First-principles data

surface step CCCCHO* + O* → CCCCO* + OH* on the (10-11) face of ruthenium | RPBE//rev-vdW-DF2 (remark: not checked against measurements) | reaction energy (each species adsorbed separately) 0.67 eV
amorphous HfO2 slab with an areal density of 6.7 OH per nm², etch step *Hf + *OH + HF(g) → *Hf-F + H2O(g) (HF turning OH into H2O), surface area of 1.19 nm² per cell | r²SCAN+rVV10 (remark: not checked against measurements; one patch of a glass that a learned potential made; other bonds change too) | reaction energy (from the separated reactants to the separated products) -0.58 eV | reaction energy (from the separated reactants to the adsorbed products, before desorption) -1.55 eV
surface step MoOCl3* + H* → MoOCl2* + HCl* on the (110) face of molybdenum | rev-vdW-DF2 (remark: this method puts whole depositions too far uphill) | reaction energy (each species adsorbed separately) 2.13 eV
clean (001) surface of GaAs in the c(4×4)β structure, reaction PH3(g) → PH2* + H* (dissociative adsorption) at the two atoms of one dimer (bare As and bare As), dimer at the centre of its block, simulation cell of 1.28 nm² | rev-vdW-DF2//r²SCAN+rVV10 (remark: not checked against measurements; other bonds change too) | reaction energy (from the separated reactants to the product) 1.05 eV
the reaction Ta(cyclo[CCHCHCHCH])(CO)4* → Ta(CO)4* + cyclo[CCHCHCHCH]* on Al-terminated Al3Ta(110) | r²SCAN+rVV10//rev-vdW-DF2 (remark: this method puts whole depositions too far uphill) | reaction energy (each species adsorbed separately) 0.16 eV
methylated amorphous SiO2 (a model of SiOCH), with 2.8 Si-CH3 and 1.4 OH per nm², carrying the product of O-H* + Ru(C6H6)(chd) → O-Ru(C6H6)(chd·H)*, reaction Ru(C6H6)(chd·H)* + H2 → Ru(chd·H)(H2)* + C6H6 (with further changes of bonds), A = 1.45 nm² per cell | ωB97M-V//r²SCAN+rVV10 (remark: not checked against measurements; one patch of a glass that a learned potential made; other bonds change too; the slab may have a lower form) | reaction energy (from the separated reactants to the adsorbed products) 0.75 eV | reaction energy (from the separated reactants to the separated products) 1.36 eV | desorption energy of the gaseous product 0.60 eV
amorphous Al2O3 with 7.2 OH per 100 Å² of surface, reaction Ta(NMe2)5 → Ta(NMe2)4* + NMe2* (Ta(NMe2)5 = pentakis(dimethylamido)tantalum), A = 1.11 nm² per cell | ωB97M-V//r²SCAN+rVV10 (remark: not checked against measurements; one patch of a glass that a learned potential made; other bonds change too; the slab has a lower form) | reaction energy (from the separated reactants to the adsorbed products, with the surface annealed) -2.14 eV
surface step WCl5* + Zn* → WCl4* + ZnCl* on the (110) face of tungsten | rev-vdW-DF2 (remark: this method puts whole depositions too far uphill) | reaction energy (each species adsorbed separately) -0.34 eV
the reaction Ti(C6H6)2* → Ti(cyclo[CCHCHCHCHCH])(C6H6)* + H* on Al-terminated Al3Ti(110) | optB88-vdW//rev-vdW-DF2 (remark: this method puts whole depositions too far uphill) | reaction energy (each species adsorbed separately) -0.37 eV
splitting of adsorbed C2 into 2 adsorbed carbon atoms on the (111) surface of rhodium | RPBE//rev-vdW-DF2 (remark: not checked against measurements) | reaction energy (each species adsorbed separately) -0.64 eV
H-covered Si(001)-2×1, with its top three layers of Ge, reaction H* + H* → H2(g) (recombinative desorption) with one atom from each of two neighbouring top atoms that aren't dimerised (GeH-H and GeH-H), A = 2.36 nm² per surface cell | r²SCAN+rVV10 (remark: not checked against measurements) | reaction energy (to the separated products) -0.06 eV | reaction energy (to the adsorbed products, before desorption) -0.09 eV | desorption energy of the gaseous product 0.03 eV
dissociation of Mo(NH2)Cl2* into MoCl2* and NH2* on Mo/N-terminated β-Mo2N(001) | rev-vdW-DF2 (remark: this method puts whole depositions too far uphill) | reaction energy (each species adsorbed separately) 0.16 eV